DFT results

Calculations on a neutral Mg vacancy in Mg2TiIn3S8 (R-3m) (28-atom cell, from the pure elements) with r2SCAN yield a formation energy of 3.2 eV.

Calculations on HfZrTaWSi2 (Pmn21) with BLYP (remark: doubtful: it includes the strain energy of another functional's geometry) yield an energy of mixing ΔE_mix (reference states: Hf2TaWSi2 and Zr2TaWSi2, both in space group Pmn21) of 0.057 meV/atom.

Calculations on cubic TiNbV4 (F-43m) with v2-sregTM yield an electronic DOS in a window of about ±0.4 eV centered on the Fermi energy of 1.692 states/eV per atom.

With PBEsol, we obtain for a thin (11-20)-oriented layer of PbTe (approx. thickness 11 Å, Hg instead of the outermost Pb) an average nearest-neighbour interatomic distance of 2.994 Å, a thickness t measured between outermost atomic centres of 9.042 Å and a substituent–host nearest-neighbor distance in the film of 2.769 Å.

With vdW-DF3-opt1, we obtain for rhombohedral CsICl6 (R-3m) a computed max. energy gap near E_F of 2.245 eV and a computed gap between the highest occupied and lowest unoccupied levels of 2.245 eV.

With r2SCAN+D3(BJ), we obtain for a Se atom occupying a Cl lattice site (SeCl) in monoclinic Sb4O5Cl2 (P21/c) (1 of 8 replaced) (remark: doubtful: it includes the strain energy of another functional's geometry) a substitution energy E_sub of 2.5 eV.

Calculations on a neutral vacancy on the Mn sublattice (VMn) in trigonal Mn2N (P-31m) (27-atom supercell) with PBEsol+DMFT yield a largest persistent d-electron local moment in the paramagnet of 2.338 μ_B and a maximum equal-time d-shell moment of 2.921 μ_B.

With HSE06, we obtain for a thin (101)-oriented layer of Sc5Cu4Al (~13 Å thick ({510} of the parent cubic lattice), outermost Cu replaced by Au) a computed energy gap of 0.0 eV.

Calculations on a Ge atom occupying a Si lattice site (GeSi) (next to 3 Co and 1 Ni) in rhombohedral Hf2CoNiSi2 (R3m) (1 of 8 replaced) with PBEsol yield a substitution energy E_sub of 0.2 eV.

Calculations on the (11-20) facet of rhombohedral Fe3CoNi3 (R3m) (3.7 Å thick layer) with r2SCAN yield a surface formation energy of 2.3 J/m2.

Calculations on a Se atom occupying a Si lattice site (SeSi) (site 3 of 3) in 6H-SiC (1 of 24 replaced) with PBEsol yield a substitution energy E_sub of 5.7 eV.

Calculations on a neutral vacancy on the F sublattice (VF) (4-fold site) in monoclinic Cs2KCdF6 (C2/m) (30-atom host supercell, chemical potentials taken from the elemental phases) with GAM (remark: doubtful: it includes the strain energy of another functional's geometry) yield a formation energy of 0.4 eV.

Calculations on the (110) facet of tetragonal Sc4HfRu (P4/mmm) (9.0 Å thick layer) with MS-B86bl yield an electronic DOS in a window of about ±0.2 eV centered on the Fermi energy of 1.185 states/eV per atom.

With HSE06, we obtain for a thin (101)-oriented layer of TaRu5Si4 (thickness t ≈ 9 Å (ordered-cell indices), Ir substitution at the outermost Ru sites) an electron work function of 4.7 eV.

Calculations on monoclinic ordered Cu2CdSiTe0.5Se3.5 (Cm) with r2SCAN yield a density ρ of 5.372 g/cm^3, an average nearest-neighbour interatomic distance of 2.385 Å, a cell parameter a of 11.46 Å, a b-axis length of 8.148 Å, a c-axis lattice parameter of 8.049 Å and an angle β between the conventional lattice vectors a and c of 90.04 degrees.

With r2SCAN+D3(BJ)-ATM, we obtain for the (001) facet of monoclinic CuZrF6 (C2/m) (4.1 Å thick layer) a maximum spin magnetic moment on a single atom of 0.800 μ_B.

Calculations on the (11-20) facet of rhombohedral ordered BaPd3Ga0.5Al0.5 (R-3) (13.3 Å thick layer) with PBEsol yield an average nearest-neighbour interatomic distance of 2.582 Å, a geometric slab thickness excluding atomic radii of 12.82 Å and a minimum interatomic distance of 2.422 Å.

With r2SCAN, we obtain for the (110) facet of tetragonal Nb4Mn5Al (P4/mmm) (6.4 Å thick layer) an electronic DOS in a window of about ±0.2 eV centered on the Fermi energy of 0.833 states/eV per atom, a spin polarization around the Fermi energy of -19.57 % and a maximum spin magnetic moment on a single atom of 2.928 μ_B.

With vdW-DF3-opt1, we obtain for a neutral vacancy on the Te sublattice (VTe) in tetragonal La5InTe4 (I4/m) (30-atom supercell) an electronic DOS in a window of about ±0.4 eV centered on the Fermi energy of 0.617 states/eV per atom.

Calculations on a neutral vacancy on the Ti sublattice (VTi) (next to 6 Al and 6 Ti) in trigonal Ti2CuAl3 (P3m1) (24-atom supercell) with OFR2 yield an electronic DOS in a window of about ±0.4 eV centered on the Fermi energy of 0.714 states/eV per atom.

With PBEsol+DMFT, we obtain for the (100) facet of tetragonal CoPt8 (I4/mmm) (16.5 Å thick layer) a largest persistent d-electron local moment in the paramagnet of 1.783 μ_B and a maximum equal-time d-shell moment of 1.996 μ_B.

Calculations on a Ca atom occupying a Mg lattice site (CaMg) in orthorhombic MgZn2O3 (C2221) (1 of 8 replaced) with HSE06 (remark: doubtful: it includes the strain energy of another functional's geometry) yield a substitution energy E_sub of 0.0 eV.

With PBEsol, we obtain for monoclinic ordered HgSe0.25S0.75 (Cm) a formation energy per atom of -0.2 eV per atom.

Calculations on monoclinic CaYCuTe3 (P21/m) with r2SCAN+rVV10+SOC yield a CBM effective mass of 0.37 mₑ.